Computed values

Hg₃HfSe₂Cl₆ (P2₁/c) by r2SCAN+rVV10 => nearest-neighbour Hf–Cl distance 2.45 Å, nearest-neighbour Hg–Se distance 2.51 Å
BaRh₂GaSn (I4mm) by r²SCAN => nearest-neighbour Rh–Ga distance 2.47 Å, nearest-neighbour Rh–Sn distance 2.60 Å, nearest-neighbour Ba–Rh distance 3.51 Å
Li4Ni3Ti3Sn2O16 (P1) by r2SCAN+U => nearest-neighbour Li–O distance 1.78 Å, nearest-neighbour Ni–O distance 1.85 Å, nearest-neighbour Ti–O distance 1.92 Å, nearest-neighbour Sn–O distance 2.02 Å
BaRhSiN (P4/nmm) by r²SCAN => nearest-neighbour Si–N distance 1.69 Å, nearest-neighbour Rh–Si distance 2.38 Å, nearest-neighbour Ba–N distance 2.81 Å
MgFe₄(PO₄)₄ (P-1) by r2SCAN+U => nearest-neighbour P–O distance 1.52 Å, nearest-neighbour Fe–O distance 1.87 Å, nearest-neighbour Mg–O distance 2.06 Å
Hf₂Co (I4/mcm) by r²SCAN => nearest-neighbour Hf–Co distance 2.68 Å
C₁₅H₁₅NO₄ (P-1) by r2SCAN+rVV10 => nearest-neighbour H–O distance 0.98 Å, nearest-neighbour C–H distance 1.08 Å, nearest-neighbour C–O distance 1.22 Å, nearest-neighbour C–N distance 1.32 Å, minimum C–C interatomic distance 1.33 Å
RbNa5Te3 (Cmcm) by r2SCAN+rVV10 => nearest-neighbour Na–Te distance 3.04 Å, minimum Na–Na interatomic distance 3.14 Å, nearest-neighbour Rb–Te distance 3.77 Å
Sr₂MgSb₂ (Cmc2₁) by r2SCAN+rVV10 => nearest-neighbour Mg–Sb distance 2.83 Å, nearest-neighbour Sr–Sb distance 3.26 Å
Ca2Mn2O5 (Cm) by r2SCAN+U => nearest-neighbour Mn–O distance 1.87 Å, nearest-neighbour Ca–O distance 2.27 Å
K2NaH2Cl (P4/mmm) by r²SCAN => nearest-neighbour Na–H distance 2.16 Å, nearest-neighbour K–H distance 2.77 Å, nearest-neighbour Na–Cl distance 3.40 Å
Cu2AuZn (I-4m2) by r²SCAN => nearest-neighbour Cu–Au distance 2.67 Å, nearest-neighbour Cu–Zn distance 2.67 Å
PbUNbO6 (P-31c) by r2SCAN+U => nearest-neighbour Nb–O distance 2.00 Å, nearest-neighbour U–O distance 2.15 Å, nearest-neighbour Pb–O distance 2.58 Å
Cu₃Mo₄O₁₂ (R-3) by r2SCAN+U => nearest-neighbour Mo–O distance 1.93 Å, nearest-neighbour Cu–O distance 1.95 Å
W₂Rh₃Zn (P4/mmm) by r²SCAN => nearest-neighbour Rh–Zn distance 2.63 Å, nearest-neighbour W–Rh distance 2.68 Å
Fe₂TcI₈ (C2/m) by r2SCAN+U+rVV10 => nearest-neighbour Fe–I distance 2.55 Å, nearest-neighbour Tc–I distance 2.74 Å